## [V(C2O4)(H2O)4]⁺ dissolved in water, octahedral, triplet, ligand bound by 2 carboxyl O; ligand, in any protonation state: oxalate
ωB97M-V/SMD//B3LYP-D4 with no outer waters results
IAO charge on V: 1.52 e
intrinsic atomic orbital charge on the oxalate ligand: -1.34 e
average H2O ligand charge (IAO): 0.20 e
most positive IAO partial charge among the hydrogen atoms: 0.454 e
spin density condensed to the vanadium atom: 1.97